Computed values

Crystal	Space group	Theory	Total magnetic moment per atom [Bohr magnetons per atom]
O4OsRe	No. 65	r2SCAN	0.17
Mn2O6ReTc	No. 146	r2SCAN+U	0.00
ClCsRb	No. 129	r2SCAN+rVV10	0.00
Fe4NaS4	No. 1	r2SCAN+rVV10	0.00